Calculated properties

4H-SiC(0001) with a full H monolayer on the surface Si atoms, after 6.1 nm⁻² of the H have been replaced by Cl, removal of one surface atom as SiCl4(g), simulation cell with a 0.98 nm² cross-section parallel to the surface by HSE06//r²SCAN+rVV10 (remark: not checked against measurements; an upper bound; on the hexagonally stacked one of this polytype's two terraces) => energy of removal at the most favourable site found, using surface ligands where any are needed 8.38 eV